First-principles data

| crystal | space group | system | functional | remark | result |
|---|---|---|---|---|---|
| amorphous indium-zinc oxide (1:3 In:Zn) | - | Zn atom (bonded to 4 O; 3.55 Å from the defect) (the higher in coupling of 2 such) at interstitial H (charge -1; as H on metal; nearest metals Zn at 1.6 Å, In at 1.9 Å, Zn at 2.7 Å, Zn at 3.0 Å and Zn at 3.1 Å) | DFT-r2SCAN | such values missed their lab check; a learned potential made the glass; usually not the lowest form at this charge | ⁶⁷Zn quadrupole coupling constant (C_Q) 27.1 MHz; quadrupole asymmetry parameter η 0.65 |
| amorphous form of Ga2O3 | - | O atom (bonded to 3 Ga; 2.90 Å from the defect) at an O vacancy holding one H (charge -1; as H on metal; the missing O was bonded to 3 Ga; nearest metals Ga at 2.0 Å, Ga at 2.0 Å, Ga at 2.6 Å, Ga at 2.7 Å and Ga at 3.0 Å) | HSE06 on r²SCAN geometries | such values missed their lab check; a learned potential made the glass; metals trap two of the electrons | ¹⁷O quadrupolar coupling constant C_Q 4.29 MHz |
| decomposition of surface-bound MoOCl4 to surface-bound MoCl4 and O on Mo(110) with 10.7 coadsorbed CO per nm² | - | simulation cell of 1.12 nm² in the surface plane | r²SCAN+rVV10//rev-vdW-DF2 | this method puts whole depositions too far uphill; a pose with a barely broken bond is lower; an adsorbed state may be short-lived; it may split as it lands; a ligand has nearly left the adsorbed molecule | reaction energy for separately adsorbed reactants and products -1.93 eV |
| o-hafnium oxide | Pca21 | substitutional Ta impurity at the Hf site, q = -1, S = 1, approximate C1 symmetry | DD-PBE0 on HSE06 geometries | the electron may be partly the host's own | spin population summed over all Hf atoms 0.18 electrons; spin population summed over all O atoms 0.51 electrons; spin population summed over all Ta atoms 1.31 electrons |
| GaN:Al (P63mc, [Al] = 1.2×10²¹ cm⁻³, 2.78% of Ga sites) | - | periodically doped with neutral impurities, r2SCAN cell parameters from before doping, excluding SOC | DFT-r2SCAN | not checked against measurements | valence-band shift ΔE_v relative to the undoped crystal, aligned at the host cores -0.019 eV; valence-band-edge spectral weight after doping 99 %; VBM weight on Al 0.2 %; energy shift of the bottom of the conduction band on doping, with the cores of the host atoms lined up 0.026 eV; CBM spectral weight 100 %; projection of the CBM state onto Al 0.5 % |
| α-cristobalite SiO2(101) with 4.9 single silanols per nm² | - | reaction O-WCl4* + N2H4 → O-WCl3(NHNH2)* + HCl (co-reactant's ligand exchange; following O-H* + WCl5 → O-WCl4* + HCl; the grafted W is bonded to one O and one OH of the surface), 1.63 nm² cell | rev-vdW-DF2//r²SCAN+rVV10 | r2SCAN+rVV10 missed its lab check on barriers; other bonds change too; the saddle may be that of another motion | reverse barrier from the adsorbed products 0.25 eV; effective energy barrier including the desorption step (largest climb from any state to any later state) 1.68 eV |
| a-In–Ga–Zn–O with cation ratio In:Ga:Zn = 3:1:1 | - | O atom (bonded to 3 In; 3.75 Å from the defect) at an O vacancy (charge 0; the missing O was bonded to 4 In; nearest metals In at 1.8 Å, In at 2.1 Å, In at 2.4 Å, In at 2.6 Å and In at 3.8 Å) | DFT-r2SCAN | such values missed their lab check; a learned potential made the glass | ¹⁷O quadrupolar coupling constant C_Q 5.31 MHz; quadrupole asymmetry parameter η 0.55 |
| the gas-phase abstraction HfF4 + GeH3 → HfF3 + GeH3F | - | - | transition-state theory with Eckart tunneling on CCSD(T)//ωB97X-D3(BJ) | not checked against measurements; strong spin-orbit coupling is left out; its basis overbinds saddles with such heavy atoms, so the barrier is probably too low | log10 of the bimolecular rate constant in cm³/(molecule·s) at 100 °C (high-pressure limit) -27.8; log10 of the bimolecular rate constant in cm³/(molecule·s) at 200 °C (high-pressure limit) -24.0; log10 of the bimolecular rate constant in cm³/(molecule·s) at 300 °C (high-pressure limit) -21.8; log10 of the bimolecular rate constant in cm³/(molecule·s) at 400 °C (high-pressure limit) -20.4 |
| short-circuited Mo(110)/Hf0.5Zr0.5O2(001)/Mo(110) capacitor with a polar Pca2_1 film | - | 8 cation planes thick, ordered alloy, bcc Mo strained to fit the film, abrupt single-domain model, polarization counted from cubic fluorite, with Ru in place of the metal of the electrode's first plane at its top interface, polarized toward the top interface, at the interface that the polarization points away from | r²SCAN+rVV10 | not checked against measurements; an electrode reconstructed | number of contacts per unit area between film Hf and electrode Mo atoms 12.6 per nm²; d_min(Hf_film–Mo_electrode) 2.96 Å; average Hf(film)–Mo(electrode) contact distance 3.43 Å |
| clean TiN(100) surface | - | C atom (in C4H12NSi; bonded to N and 3 C) of the adsorbed product of the step SiH2(NHtBu)2 → SiH2(NHtBu)* + NHtBu*, coverage = 0.86/nm2 | r²SCAN ΔSCF on r²SCAN+rVV10 geometries | not checked against measurements; the program warned about the relaxation's electronic state; the product may have lower forms; the hole is probably overscreened in this small cell | core-level C 1s binding-energy shift (relative to C bonded to N and 3 C in gaseous SiH2(NHtBu)2, after adding the adsorbate-free surface's work function) -0.97 eV; final-state (screening) part of the C 1s shift (relative to C bonded to N and 3 C in gaseous SiH2(NHtBu)2, after adding the adsorbate-free surface's work function) -1.60 eV |
| the aqueous oxidation of the Si-Sb bond of SiH2(OH)-SbH2 (a cluster model of antimony-doped silicon) by H2O2 with NH3 | - | 3 further explicit waters, etchant at 1 mol/L, its parts already together, multistep oxidation | PBE0-D3(BJ)/SMD//B3LYP-D4 | this method missed its lab check | free energy of activation ΔG_act (25 °C, max. rise from reactants or any prior minimum) 52.3 kJ mol⁻¹; log10 of the pseudo-first-order Eyring rate constant per bond in s⁻¹ at 25 °C and 1 mol/L preassociated etchant 3.6 |
| wurtzite aluminum nitride | P63mc | substitutional Ga impurity at the Al site complexed with an Al vacancy defect, spin magnetic moments of 2 and 1 μB in charge states -1 and -2, respectively | HISS | such values missed their lab check | Franck–Condon relaxation energy in charge state -1 after a vertical transition from charge state -2 0.87 eV; Huang–Rhys factor in charge state -1, starting from the geometry of charge state -2 13; effective phonon energy at charge -1, -1/-2 configuration coordinate 59 meV; Franck–Condon relaxation energy in charge state -2 after a vertical transition from charge state -1 0.90 eV; Huang–Rhys factor in charge state -2, starting from the geometry of charge state -1 13; effective phonon energy at charge -2, -1/-2 configuration coordinate 63 meV |